According to DFT (r2SCAN), Mg substituting for Ti in TiCoSi (P-62m) (11.1% Mg) has a reflectance at 589 nm of 54.94 %, a refractive index at 589 nm of 3.547, an extinction coefficient at 589 nm of 3.288, a refractive index at 193 nm of 1.945 and an extinction coefficient at 193 nm of 1.987.
At the DFT (PBEsol) level, BaMg₂PtAg (Fmm2, no. 42) shows a lattice constant a of 6.237 Å, a lattice constant b of 6.247 Å, a lattice constant c of 12.22 Å, a density of 6.821 g/cm³, a mean distance to the nearest neighbour of 2.848 Å and a mean distance from Ag to its 5 nearest neighbours of 2.833 Å.
At the DFT (PBEsol) level, Li at the Zn position in Zr₅ZnSb₃ (P6₃/mcm, no. 193) (sublattice concentration 1/4) shows a density of states within about 0.4 eV of the Fermi level of 0.554 states/eV per atom.
According to PET-OMAD-S+D3(BJ) (machine-learned potential), the (110) surface of Al2NP (Pmc21) (9.0 Å film) has a surface energy of 1.31 J/m2.
According to vdW-DF2, Mn substituting for Ru in NaCa3RuO6 (R-3c) (1 in 4) (remark: not the ground state) has a net spin moment of the cell of 11 μB and a largest spin moment on one atom of 2.549 μB.
At the r²SCAN+SOC level, Ti₂Ru(110) surface (Cmcm, no. 63) (8.9 Å thick) shows a work function of 3.50 eV.
According to hybrid DFT (HSE06), Bi at the In position in Ba₄In₂O (I4₁/amd, no. 141) (sublattice concentration 1/8) has a density of states within about 0.4 eV of the Fermi level of 0.296 states/eV per atom.
At the MS-PBEl level, TiTa₂VC₃ (R3m, no. 160) shows a density of states within about 0.4 eV of the Fermi level of 0.528 states/eV per atom.
At the DFT (r2SCAN) level, LaZr₇Si₄ (C2, no. 5) (middle dopant pair) shows a shortest distance between the two La atoms of 3.252 Å.
At the HISS level, the neutral Ge self-interstitial in Sc₃Ge₄ (Cmcm, no. 63) (cell size N_atoms = 42) shows a density of states within about 0.4 eV of the Fermi level of 0.267 states/eV per atom.
According to DFT (r2SCAN), Na at the Zr position in Sc₃Zr (P-6m2, no. 187) (sublattice concentration 1/9) has a density of states within about 0.4 eV of the Fermi level of 1.483 states/eV per atom.
At the PET-OMAD-S (machine-learned potential) level, Mg at the Cd position (3-fold site) in NaCd₄As₃ (R-3m, no. 166) (sublattice concentration 1/16) shows a substitution energy of -0.91 eV.
According to DFT (r2SCAN), the (010) surface of cotunnite HfO2 (Pnma) (6.6 Å film) has an ionization energy of 8.21 eV.
According to DFT (r2SCAN), Al at the Ga position (next to 4 Cu, 9 Ga and 1 Sc) in ScCu₅Ga₇ (Cm, no. 8) (sublattice concentration 1/14) has a lattice constant a of 9.845 Å, a lattice constant b of 8.647 Å, a lattice constant c of 5.111 Å, a mean distance from the doped site to its 14 nearest neighbours of 2.862 Å and a change in volume per atom of -0.149 %.
At the PBEsol+DMFT level, the (110) surface of TiCo2Si (Fm-3m) (6.0 Å film) shows a calculated band gap of 0.00 eV.
At the r²SCAN+SOC level, W at the Ta position in TaNi₉Sb₂ (P4/mmm, no. 123) (sublattice concentration 1/4) (remark: doubtful: it includes the strain energy of another functional's geometry) shows a substitution energy of 1.49 eV.
At the DFT (r2SCAN) level, Hf substituting for Ta (site 2 of 3) in Ta2NbW3 (C2/m) (1 in 12) shows a density of states within about 0.4 eV of the Fermi level of 0.759 states/eV per atom.
At the r²SCAN+SOC level, the neutral In vacancy (site 1 of 3) in In₅Sn₂ (C2/m, no. 12) (cell size N_atoms = 28) shows a density of states within about 0.4 eV of the Fermi level of 0.454 states/eV per atom.
At the DFT (PBEsol) level, Ni at the Co position in Fe₂Co (P-3m1, no. 164) (sublattice concentration 1/9) shows a density of states within about 0.4 eV of the Fermi level of 0.887 states/eV per atom, a spin polarisation near the Fermi level of -34.74 %, a net spin moment of the cell of 60.6 μB and a largest spin moment on one atom of 2.574 μB.
According to DFT (r2SCAN), S at the O position (next to 2 Mn and 1 W) in Mn₂HfWO₈ (Cmmm, no. 65) (sublattice concentration 1/16) (remark: not the ground state; doubtful: it includes the strain energy of another functional's geometry) has a substitution energy of 3.66 eV.
At the MACE-MPA-0 (machine-learned potential) level, SrGa₂O₄ (Fd-3m, no. 227) shows a Poisson's ratio (Hill average) of 0.391.
At the DFT (LDA) level, an atomically thin sheet of KSnFBr₂ (P2₁/m, no. 11) (1L nanosheet) shows a mean electron effective mass of 0.44 m_e.
According to HSE12, the (11-20) surface of CdZn2STe2 (P3m1) (6.4 Å film) has an ionization energy of 6.14 eV.
According to MGGAC, the (100) surface of Ca2MoO5 (C2) (4.3 Å film) has a calculated band gap of 3.36 eV.
At the hybrid DFT (HSE06) level, Al at the Mg position in Mg₂Sc₂Ir₄B (I4/mmm, no. 139) (sublattice concentration 1/8) shows a substitution energy of -0.87 eV.
At the r²SCAN+D3(BJ) level, SiSe (Cmc2₁, no. 36) shows a mean electron effective mass of 0.39 m_e.
At the DFT (r2SCAN) level, Sn at the In position in Ti₂InN (P6₃/mmc, no. 194) (sublattice concentration 1/8) shows a density of states within about 0.4 eV of the Fermi level of 0.516 states/eV per atom.
According to DFT (r2SCAN), the neutral Ni vacancy in Sc₂NiAl (Pmm2, no. 25) (32-atom cell, chemical potentials of the pure elements) has a formation energy of 1.56 eV.
According to hybrid DFT (HSE06), Hg₆SeTe₅ (P2, no. 3) has a calculated widest gap near the Fermi level of 1.325 eV and a calculated gap between filled and empty levels of 1.325 eV.
At the hybrid DFT (HSE06) level, Zr₂NbAu(110) surface (P4/mmm, no. 123) (7.3 Å thick) shows a calculated band gap of 0.00 eV.
At the DFT (LDA) level, Cs₂AgPbBr₅Cl (I4mm, no. 107) shows a volume of 32.1 Å³/atom.
At the HISS+SOC level, a (10-10)-oriented film of MgScCu₂ (film thickness ~11 Å, plane indexed on the ordered lattice, Pd replacing the outermost Cu atoms) shows a work function of 3.65 eV.